{"formula": "tetragonal HfBaN₂", "sg": "P4/nmm", "xc": "r2SCAN", "static dielectric constant for point-charge screening": 27.2}
{"formula": "orthorhombic InScS₃", "sg": "Cmc2₁", "xc": "r2SCAN+rVV10", "static dielectric constant for point-charge screening": 11.9}
{"formula": "chalcopyrite zinc silicon diarsenide", "xc": "r2SCAN", "static dielectric constant for point-charge screening": 12.6}
{"formula": "Rb2CdSiSe4", "sg": "I-42m", "xc": "r2SCAN", "static dielectric constant for point-charge screening": 7.8}
{"formula": "monoclinic beryllium diphosphide", "sg": "P2₁/c", "xc": "r2SCAN", "static dielectric constant for point-charge screening": 8.8}
{"formula": "tetragonal WSiO₅", "sg": "P4/n", "xc": "r2SCAN", "static dielectric constant for point-charge screening": 9.5}
{"formula": "BaSn3S4", "sg": "Cm", "xc": "r2SCAN+rVV10", "static dielectric constant for point-charge screening": 26.4}
{"formula": "tetragonal ZrRb₄Se₄", "sg": "P4₂/nmc", "xc": "r2SCAN+rVV10", "static dielectric constant for point-charge screening": 6.4}
{"formula": "orthorhombic ZrCuCsSe₃", "sg": "Cmcm", "xc": "r2SCAN+rVV10", "static dielectric constant for point-charge screening": 50.9}
{"formula": "rhombohedral InGeTe₃", "sg": "R3̄", "xc": "r2SCAN+rVV10", "static dielectric constant for point-charge screening": 17.0}
{"formula": "triclinic SnCsS₃", "sg": "P1̄", "xc": "r2SCAN", "static dielectric constant for point-charge screening": 8.3}
{"formula": "Ba2HfS4", "sg": "I4/mmm", "xc": "r2SCAN+rVV10", "static dielectric constant for point-charge screening": 27.2}
{"formula": "monoclinic Ga₂BaAs₂", "sg": "P2₁/c", "xc": "r2SCAN", "static dielectric constant for point-charge screening": 19.9}
{"formula": "monoclinic calcium pentafluoroaluminate", "sg": "P2₁/c", "xc": "r2SCAN", "static dielectric constant for point-charge screening": 6.0}
{"formula": "monoclinic GaMgAgTe₃", "sg": "Cm", "xc": "r2SCAN+rVV10", "static dielectric constant for point-charge screening": 10.2}
{"formula": "GaAl2As3", "sg": "Cc", "xc": "r2SCAN", "static dielectric constant for point-charge screening": 11.2}
{"formula": "triclinic NbBrCl₄", "sg": "P1̄", "xc": "r2SCAN+rVV10", "static dielectric constant for point-charge screening": 5.9}
{"formula": "monoclinic lithium rubidium molybdate", "sg": "Cc", "xc": "r2SCAN", "static dielectric constant for point-charge screening": 5.3}
{"formula": "chalcopyrite BeSiAs₂", "xc": "r2SCAN", "static dielectric constant for point-charge screening": 10.6}
{"formula": "orthorhombic ordered Sb₂Se₁.₅S₁.₅", "sg": "Pmc2₁", "xc": "r2SCAN+rVV10", "static dielectric constant for point-charge screening": 60.3}
{"formula": "CsCuHfSe3", "sg": "Cmcm", "xc": "r2SCAN+rVV10", "static dielectric constant for point-charge screening": 31.8}
{"formula": "orthorhombic SnCs₂As₂", "sg": "Ibam", "xc": "r2SCAN+rVV10", "static dielectric constant for point-charge screening": 9.8}
{"formula": "scheelite holmium vanadate", "xc": "r2SCAN", "static dielectric constant for point-charge screening": 15.2}
{"formula": "monoclinic GaK₃Te₃", "sg": "P2₁/c", "xc": "r2SCAN+rVV10", "static dielectric constant for point-charge screening": 9.8}